First-principles data

## MgGa2 intermetallic (P63/mmc), (10-10) face, top layer half a layer of Mg, then Ga
r²SCAN results
mean of the two principal surface stresses (tension positive): 2.3 N/m

## Sc5BSe4(001) slab (I4/m), top layer Sc5BSe4, then Sc5BSe4
r²SCAN results
mean of the two principal surface stresses (tension positive): 1.8 N/m

## BaZr2F11 (barium zirconium fluoride) (Ibam), (010) face, top layer half a layer of BaF, then 2 F
r²SCAN results
mean of the two principal surface stresses (tension positive): 0.1 N/m

## monoclinic CoGe (C2/m), (010) surface, ending in CoGe over CoGe
r²SCAN results
mean of the two principal surface stresses (tension positive): 2.2 N/m

## Cs3Y2(NH2)9 (R-3c), (11-20) surface, ending in 2 H over 2 H and 2 Cs
r²SCAN results
mean of the two principal surface stresses (tension positive): 0.2 N/m

## CaNi2Si2 (calcium nickel silicide) (I4/mmm), (103) face, top layer Ni, then Si
r²SCAN results
mean of the two principal surface stresses (tension positive): -0.3 N/m

## CeMnSi2 (cerium manganese silicide) (Cmcm), (150) face, top layer Mn, then 2 Si
r²SCAN results
mean of the two principal surface stresses (tension positive): 0.7 N/m

## C18H30CdN4O6S2(001) slab (P-1), top layer H, then 2 H, OH, H and C2H2
r2SCAN+rVV10 results
mean of the two principal surface stresses (tension positive): 0.1 N/m

## CaAuP (calcium gold phosphide) (P63/mmc), (0001) face, top layer half a layer of Ca, then AuP
r²SCAN results
mean of the two principal surface stresses (tension positive): 0.0 N/m

## Ba8IrPtAu2 intermetallic (P2/m), (001) face, top layer half a layer of Au, then 2 Ba
r²SCAN results
mean of the two principal surface stresses (tension positive): -0.1 N/m

## Cs3Bi2Br9 perovskite(10-11) slab, top layer half a layer of Br, then CsBr
r2SCAN+rVV10 results
mean of the two principal surface stresses (tension positive): 0.1 N/m

## YSeF(012) slab (P21/m), top layer F, then Se
r²SCAN results
mean of the two principal surface stresses (tension positive): 1.3 N/m

## SrCa2Ag2Al7 intermetallic (R-3m), (01-12) face, top layer AgAl2, then Ca
r²SCAN results
mean of the two principal surface stresses (tension positive): 1.0 N/m

## K4Na2Si6O15(10-1) slab (C2/c), top layer K, then K, Na, O, O, O and Si
r²SCAN results
mean of the two principal surface stresses (tension positive): 0.6 N/m

## HfFeGe (hafnium iron germanide) (P-62m), (10-10) face, top layer Hf, then Ge
r²SCAN results
mean of the two principal surface stresses (tension positive): 2.0 N/m

## Mn3C2 (manganese carbide) (R-3c), (10-11) face, top layer Mn, then C, Mn and C
r²SCAN results
mean of the two principal surface stresses (tension positive): 1.0 N/m

## Ti3Sn intermetallic (Cmcm), (001) face, top layer Ti3Sn, then Ti3Sn
r²SCAN results
mean of the two principal surface stresses (tension positive): 1.5 N/m

## Y4Mg3Ru2 intermetallic (P2/m), (10-1) face, top layer half a layer of Mg, then YMg
r²SCAN results
mean of the two principal surface stresses (tension positive): 0.1 N/m

## orthorhombic ZnSb (Pbca), (001) surface, ending in Zn over Sb
r²SCAN results
mean of the two principal surface stresses (tension positive): -0.7 N/m

## ThMoB4 (thorium molybdenum boride) (Cmmm), (110) face, top layer 2 B, then Th
r²SCAN results
mean of the two principal surface stresses (tension positive): 2.5 N/m

## La3Cu2Sn2 intermetallic (Immm), (101) face, top layer half a layer of La, then La and Sn
r²SCAN results
mean of the two principal surface stresses (tension positive): 0.6 N/m

## Mn3Al2B2 (manganese aluminum boride) (Cmmm), (001) face, top layer half a layer of Mn, then Al2B2
r²SCAN results
mean of the two principal surface stresses (tension positive): 1.0 N/m

## RbScO2 (rubidium scandium oxide) (R-3m), (10-11) face, top layer half a layer of Rb, then O
r²SCAN results
mean of the two principal surface stresses (tension positive): 0.4 N/m

## Ca5AuZn2 intermetallic (I4/mcm), (110) face, top layer half a layer of Ca2Au2, then 2 Ca
r²SCAN results
mean of the two principal surface stresses (tension positive): 0.5 N/m

## AgB4O6F(001) slab (C2), top layer F, then B
r²SCAN results
mean of the two principal surface stresses (tension positive): -0.1 N/m

## C14H8AgN5(11-1) slab (C2/c), top layer 2 H, then 2 C
r2SCAN+rVV10 results
mean of the two principal surface stresses (tension positive): 0.2 N/m

## SrTiVO5 (strontium titanium vanadium oxide) (C2/c), (100) face, top layer O, then O and SrTiVO
r²SCAN results
mean of the two principal surface stresses (tension positive): 1.9 N/m

## PdSn3 intermetallic (Cmce), (100) face, top layer 2 Sn, then Pd
r²SCAN results
mean of the two principal surface stresses (tension positive): 1.9 N/m

## TiFePt2 intermetallic (I4/mmm), (101) face, top layer half a layer of Ti, then Pt
r²SCAN results
mean of the two principal surface stresses (tension positive): 2.3 N/m

## CrRh3 intermetallic (Pm-3m), (111) face, top layer CrRh3, then CrRh3
r²SCAN results
mean of the two principal surface stresses (tension positive): 1.9 N/m

## YIrO4 (yttrium iridium oxide) (P21/c), (100) face, top layer O, then Y, O and IrO
r²SCAN results
mean of the two principal surface stresses (tension positive): -0.3 N/m

## C15 LuRh2(100) slab (Fd-3m), top layer half a layer of Rh, then Lu
r²SCAN results
mean of the two principal surface stresses (tension positive): 2.0 N/m